First-principles data

With PET-OMat-S (machine-learned potential), we obtain for ordered PdSe0.75S1.25 [#156] (remark: doubtful: it includes the strain energy of another functional's geometry) a formation energy referenced to the P-3m1 phases of PdSe2 and PdS2 of 6.300 meV atom⁻¹.